Simulation summary

We ran PBEsol in Quantum ESPRESSO on r2SCAN+rVV10 geometries on a ferroelectric o-phase (Pca21) Hf$_{0.5}$Zr$_{0.5}$O$_{2}$ (001) layer between two grounded N-terminated WN (0001) contacts (ferroelectric: ordered alloy, 8 cation layers, single domain, electrodes: NiAs-type WN strained to the ferroelectric, interfaces: abrupt, polarization reference: cubic fluorite) (remark: not checked against measurements; the electrode is strained by up to 7.2%; the relaxation didn't fully converge; an electrode reconstructed) and found that its out-of-plane electric field in the film (negative if it opposes the polarization) is 10.6 MV/cm. When a shorted capacitor of polar (Pca21) Hf0.5Zr0.5O2 (001) on Ti-ended TiN(111) and under Nb-ended NbN(111) (8 cation planes thick, ordered alloy, rock-salt TiN and rock-salt NbN strained to fit the film, abrupt single-domain model, polarization counted from cubic fluorite, polarized away from the top interface) is calculated with PBEsol on r2SCAN+rVV10 geometries (remark: not checked against measurements; an electrode reconstructed; the film became distorted at an interface), the out-of-plane electric field in the film (negative if it opposes the polarization) is -2.9 MV/cm. When a short-circuited Mo(110)/Hf$_{0.5}$Zr$_{0.5}$O$_{2}$(001)/Mo(110) capacitor with a polar Pca2_1 film (8 cation planes thick, ordered alloy, bcc Mo strained to fit the film, abrupt single-domain model, polarization counted from cubic fluorite, with Sr in place of all the outermost cations and 1 O removed for each outermost cation at its top interface, polarized toward the top interface) is calculated with r2SCAN+rVV10 (remark: not checked against measurements; the film became distorted at an interface), the out-of-plane electric field in the film (negative if it opposes the polarization) is 3.5 MV/cm. When a shorted capacitor of polar (Pca21) Hf0.5Zr0.5O2 (001) between RuAl(110) electrodes (8 cation planes thick, ordered alloy, CsCl-type RuAl strained to fit the film, abrupt single-domain model, polarization counted from cubic fluorite, with 1/2 O removed for each outermost cation at its top interface, polarized toward the top interface) is calculated with TASK on r2SCAN+rVV10 geometries (remark: not checked against measurements), the out-of-plane electric field in the film (negative if it opposes the polarization) is -0.2 MV/cm. When FE Hf$_{0.5}$Zr$_{0.5}$O$_{2}$(111) (Pca2_1) between (111)-oriented rhodium plates with no voltage across them (6 cation planes thick, ordered alloy, fcc Rh strained to fit the film, abrupt single-domain model, polarization counted from cubic fluorite, with 1/2 O removed for each outermost cation at its top interface, polarized toward the top interface) is calculated with LDA on r2SCAN+rVV10 geometries (remark: not checked against measurements), the out-of-plane electric field in the film (negative if it opposes the polarization) is -0.8 MV/cm. We ran RPBE on r2SCAN+rVV10 geometries on (100)-oriented t-Hf$_{0.5}$Zr$_{0.5}$O$_{2}$ (P42/nmc) between two ruthenium (0001) electrodes shorted together (8 cation planes thick, ordered alloy, clamped to the polar phase's lattice, pseudocubic indices, fourfold axis in the plane along the polar phase's long axis, hcp Ru strained to fit the film, abrupt single-domain model) (remark: not checked against measurements; the electrode is strained by up to 5.9%) and found that its out-of-plane electric field in the film (magnitude) is 0.4 MV/cm. We ran RPBE on r2SCAN+rVV10 geometries on a ferroelectric o-phase (Pca21) Hf$_{0.5}$Zr$_{0.5}$O$_{2}$ (001) layer between two grounded Ti-terminated TiN (111) contacts (ordered alloy slab spanning 8 cation planes, NaCl-structure TiN constrained to the film's in-plane lattice, one domain, abrupt interfaces, 1/2 extra nitrogen per outermost cation at the top interface, P referenced to cubic fluorite and pointing away from that interface) (remark: not checked against measurements; the film became distorted at an interface) and found that its out-of-plane electric field in the film (negative if it opposes the polarization) is -4.5 MV/cm. We ran PBEsol on r2SCAN+rVV10 geometries on the Pt(001)/P4mm-BaTiO$_{3}$(001)/Pt(001) junction in short circuit (17 cation planes thick, ending in TiO2, fcc Pt strained to fit the film, abrupt single-domain model, with Nb in place of all the outermost cations at its top interface, polarized toward the top interface, reached by spontaneous reversal from the opposite polarity) (remark: not checked against measurements) and found that its out-of-plane electric field in the film (negative if it opposes the polarization) is 0.6 MV/cm. When a shorted capacitor of polar (Pca21) Hf0.5Zr0.5O2 (001) between Nb(110) electrodes (8 cation planes thick, ordered alloy, bcc Nb strained to fit the film, abrupt single-domain model, polarization counted from cubic fluorite) is calculated with r2SCAN+rVV10 (remark: not checked against measurements), the out-of-plane electric field in the film (negative if it opposes the polarization) is -0.3 MV/cm. When a shorted capacitor of polar (Pca21) HfO2 (111) between Co(0001) electrodes (6 cation planes thick, hcp Co strained to fit the film, abrupt single-domain model, polarization counted from cubic fluorite) is calculated with LDA on r2SCAN+rVV10 geometries (remark: not checked against measurements; an electrode reconstructed), the out-of-plane electric field in the film (negative if it opposes the polarization) is 0.6 MV/cm. We ran PBEsol on r2SCAN+rVV10 geometries on a shorted capacitor of tetragonal (P4mm) PbZr0.5Ti0.5O3 (001) between TiC(001) electrodes (17 cation planes thick, ending in (Zr,Ti)O2, ordered alloy, rock-salt TiC strained to fit the film, abrupt single-domain model) (remark: not checked against measurements; the electrode is strained by up to 7.7%; carriers spilled into the film in r2SCAN+rVV10, so barriers and fields reflect a pinned band edge, not the interface) and found that its out-of-plane electric field in the film (negative if it opposes the polarization) is -3.2 MV/cm. We ran r2SCAN+rVV10 on a polar o-phase (Pca21) HfO$_{2}$(001) capacitor with LaO-terminated LaNiO$_{3}$(001) top and bottom electrodes shorted together (film 8 cation planes thick, LaNiO$_{3}$ (cubic perovskite) strained to fit the film, abrupt monodomain interfaces, cubic-fluorite reference for polarization) (remark: not checked against measurements; the electrode is strained by up to 6.6%; an electrode reconstructed) and found that its out-of-plane electric field in the film (negative if it opposes the polarization) is -1.9 MV/cm. When a wurtzite-phase Al$_{0.75}$Y$_{0.25}$N (0001) layer between two grounded Zr (0001) contacts (single-domain film 8 cation planes thick, less abundant cation ordered in zigzag chains, hexagonal close-packed zirconium strained to match the film) is calculated with r2SCAN+rVV10 (remark: not checked against measurements; an interface reacted; a band edge is near the Fermi level in r2SCAN+rVV10, so carriers may spill into the film), the out-of-plane electric field in the film (negative if it opposes the polarization) is 6.8 MV/cm. We ran r2SCAN+rVV10 on WZ ZnO(0001) between W-terminated WN(0001) plates with no voltage across them (8 cation planes thick, NiAs-type WN strained to fit the film, single domain) (remark: not checked against measurements; an interface reacted; carriers spilled into the film in r2SCAN+rVV10, so barriers and fields reflect a pinned band edge, not the interface) and found that its out-of-plane electric field in the film (negative if it opposes the polarization) is -8.1 MV/cm. We ran LDA on r2SCAN+rVV10 geometries on a ferroelectric o-phase (Pca21) Hf$_{0.5}$Zr$_{0.5}$O$_{2}$ (001) layer between two grounded Ta-terminated TaN (111) contacts (8 cation planes thick, ordered alloy, rock-salt TaN strained to fit the film, abrupt single-domain model, polarization counted from cubic fluorite, with 1/2 O removed and 1/2 N added for each outermost cation at its top interface, polarized away from the top interface) (remark: not checked against measurements; an electrode reconstructed) and found that its out-of-plane electric field in the film (negative if it opposes the polarization) is 2.4 MV/cm. When a tetragonal-phase (P4mm) PbTiO$_{3}$ (001) capacitor with a SrO-ended SrRuO$_{3}$(001) lower electrode and a Pd(001) upper electrode, shorted (17 cation planes thick, ending in TiO2, cubic perovskite SrRuO3 and fcc Pd strained to fit the film, abrupt single-domain model, polarized toward the top interface) is calculated with RPBE on r2SCAN+rVV10 geometries (remark: not checked against measurements; sensitive to spin; a band edge is near the Fermi level in r2SCAN+rVV10, so carriers may spill into the film), the out-of-plane electric field in the film (negative if it opposes the polarization) is -3.8 MV/cm. We ran PBEsol on r2SCAN+rVV10 geometries on a tetragonal PbTiO$_{3}$(001) film (space group P4mm) between two short-circuited RuO$_{2}$-terminated SrRuO$_{3}$(001) electrodes (17 cation planes thick, ending in PbO, cubic perovskite SrRuO3 strained to fit the film, abrupt single-domain model, with La in place of all the outermost cations at its top interface, polarized away from the top interface, reached by spontaneous reversal from the opposite polarity) (remark: not checked against measurements; sensitive to spin; carriers spilled into the film in r2SCAN+rVV10, so barriers and fields reflect a pinned band edge, not the interface) and found that its out-of-plane electric field in the film (negative if it opposes the polarization) is -2.0 MV/cm. When a wurtzite Al$_{0.86}$Sc$_{0.14}$N(0001) slab between two WSi$_{2}$(110) contacts held at equal potential (8 cation planes thick, ordered alloy with zigzag chains of the rarer cation, tetragonal WSi2 strained to fit the film, abrupt single-domain model) is calculated with RPBE on r2SCAN+rVV10 geometries (remark: not checked against measurements; the electrode is strained by up to 7.7%; an electrode reconstructed), the out-of-plane electric field in the film (negative if it opposes the polarization) is 2.3 MV/cm. When FE HfO$_{2}$(111) (Pca2_1) between (111)-oriented gold plates with no voltage across them (single-domain film of 6 cation layers, sharp interfaces, fcc Au electrodes strained to the film lattice, P relative to cubic fluorite) is calculated with PBEsol on r2SCAN+rVV10 geometries (remark: not checked against measurements; the electrode is strained by up to 7.7%; an electrode reconstructed), the out-of-plane electric field in the film (negative if it opposes the polarization) is -3.5 MV/cm. We ran LDA on r2SCAN+rVV10 geometries on a shorted Hf$_{0.5}$Zr$_{0.5}$O$_{2}$-based FeCAP (Pca21 phase, (001) orientation) with CoSi$_{2}$(001) electrodes terminated by silicon (8 cation planes thick, ordered alloy, fluorite-type CoSi2 strained to fit the film, abrupt single-domain model, polarization counted from cubic fluorite, with 1/2 O removed for each outermost cation at its top interface, polarized away from the top interface) (remark: not checked against measurements; the electrode is strained by up to 5.1%) and found that its out-of-plane electric field in the film (negative if it opposes the polarization) is -0.7 MV/cm. We ran RPBE on r2SCAN+rVV10 geometries on a short-circuited W(110)/Hf$_{0.5}$Zr$_{0.5}$O$_{2}$(001)/W(110) capacitor with a polar Pca2_1 film (film of 8 cation layers, cation-ordered alloy, lattice-matched bcc W, sharp interfaces and one domain, cubic fluorite as the P = 0 reference, first metal plane of the top electrode made of Nb, P down, away from the top interface) (remark: not checked against measurements) and found that its out-of-plane electric field in the film (negative if it opposes the polarization) is 4.6 MV/cm. When a tetragonal KNbO$_{3}$(001) film (space group P4mm) between two short-circuited NbO$_{2}$-terminated SrNbO$_{3}$(001) electrodes (17 cation planes thick, ending in KO, cubic perovskite SrNbO3 strained to fit the film, started as one domain, polarity named as it started) is calculated with RPBE on r2SCAN+rVV10 geometries (remark: not checked against measurements; the film split into two opposed domains, so its polarization and field are only means; sensitive to the k-mesh; carriers spilled into the film in r2SCAN+rVV10, so barriers and fields reflect a pinned band edge, not the interface; rough, as the potential in the film isn't linear), the out-of-plane electric field in the film (negative if it opposes the polarization) is 0.0 MV/cm. When a shorted capacitor of tetragonal (P42/nmc) ZrO2 (100) between Rh(110) electrodes (8 cation planes thick, clamped to the polar phase's lattice, pseudocubic indices, fourfold axis in the plane along the polar phase's long axis, fcc Rh strained to fit the film, abrupt single-domain model) is calculated with TASK on r2SCAN+rVV10 geometries (remark: not checked against measurements), the out-of-plane electric field in the film (magnitude) is 0.0 MV/cm. When a tetragonal-phase (P4mm) BaTiO$_{3}$ (001) capacitor with a SrO-ended SrRuO$_{3}$(001) lower electrode and an Au(001) upper electrode, shorted (17-cation-plane film with TiO$_{2}$ terminations, cubic-perovskite SrRuO$_{3}$ and fcc Au matched to the film in-plane lattice, sharp interfaces, single domain, P pointing toward the bottom interface) is calculated with TASK on r2SCAN+rVV10 geometries (remark: not checked against measurements; sensitive to the k-mesh; a band edge is near the Fermi level in r2SCAN+rVV10, so carriers may spill into the film), the out-of-plane electric field in the film (negative if it opposes the polarization) is -0.1 MV/cm. When a hexagonal wurtzite Ga$_{0.67}$Sc$_{0.33}$N(0001) slab between the Rh-terminated (001) surfaces of two RhAl electrodes shorted together (film thickness: 8 cation planes, alloy order: zigzag minority-cation chains, electrodes: CsCl-type RhAl strained to the film, interfaces: abrupt, single domain) is calculated with RPBE on r2SCAN+rVV10 geometries (remark: not checked against measurements), the out-of-plane electric field in the film (negative if it opposes the polarization) is -2.6 MV/cm. We ran PBEsol on r2SCAN+rVV10 geometries on a shorted capacitor of wurtzite AlN (0001) between Ti-ended TiN(111) electrodes (8 cation planes thick, rock-salt TiN strained to fit the film, abrupt single-domain model, with 1/3 N added for each outermost cation at its top interface, polarized toward the top interface) (remark: not checked against measurements) and found that its out-of-plane electric field in the film (negative if it opposes the polarization) is 4.6 MV/cm. When a shorted capacitor of polar (Pca21) Hf0.5Zr0.5O2 (001) on Ti-ended TiN(111) and under Ir(111) (8 cation planes thick, ordered alloy, rock-salt TiN and fcc Ir strained to fit the film, abrupt single-domain model, polarization counted from cubic fluorite, polarized toward the top interface) is calculated with RPBE on r2SCAN+rVV10 geometries (remark: not checked against measurements; the top electrode is strained by up to 6.9%), the out-of-plane electric field in the film (negative if it opposes the polarization) is 9.5 MV/cm. When a shorted capacitor of polar (Pca21) HfO2 (001) between Ir(111) electrodes (8 cation planes thick, fcc Ir strained to fit the film, abrupt single-domain model, polarization counted from cubic fluorite) is calculated with PBEsol on r2SCAN+rVV10 geometries (remark: not checked against measurements; the electrode is strained by up to 6.4%), the out-of-plane electric field in the film (negative if it opposes the polarization) is 1.7 MV/cm. When a short-circuited Mo(110)/ZrO$_{2}$(001)/Mo(110) capacitor with a polar Pca2_1 film (8 cation planes thick, bcc Mo strained to fit the film, abrupt single-domain model, polarization counted from cubic fluorite, with 1/2 O removed and 1/2 F added for each outermost cation at its top interface, polarized away from the top interface) is calculated with LDA on r2SCAN+rVV10 geometries (remark: not checked against measurements), the out-of-plane electric field in the film (negative if it opposes the polarization) is 0.1 MV/cm. When a ferroelectric o-phase (Pca21) ZrO$_{2}$ (001) layer between two grounded Ti-terminated TiN (111) contacts (8 cation planes thick, rock-salt TiN strained to fit the film, abrupt single-domain model, polarization counted from cubic fluorite, with 1/2 O removed for each outermost cation at its top interface, polarized toward the top interface) is calculated with RPBE on r2SCAN+rVV10 geometries (remark: not checked against measurements; a band edge is near the Fermi level in r2SCAN+rVV10, so carriers may spill into the film), the out-of-plane electric field in the film (negative if it opposes the polarization) is -3.1 MV/cm. We ran PBEsol on r2SCAN+rVV10 geometries on a shorted capacitor of tetragonal (P4mm) BaTiO3 (001) on SrO-ended SrRuO3(001) and under Al(001) (17 cation planes thick, ending in TiO2, cubic perovskite SrRuO3 and fcc Al strained to fit the film, abrupt single-domain model, polarized away from the top interface, reached by spontaneous reversal from the opposite polarity) (remark: not checked against measurements; an electrode reconstructed; carriers spilled into the film in r2SCAN+rVV10, so barriers and fields reflect a pinned band edge, not the interface) and found that its out-of-plane electric field in the film (negative if it opposes the polarization) is 1.1 MV/cm. When a shorted capacitor of tetragonal (P4mm) PbTiO3 (001) between Au(001) electrodes (17 cation planes thick, ending in PbO, fcc Au strained to fit the film, abrupt single-domain model) is calculated with RPBE on r2SCAN+rVV10 geometries (remark: not checked against measurements; the electrode is strained by up to 5.7%), the out-of-plane electric field in the film (negative if it opposes the polarization) is -3.2 MV/cm.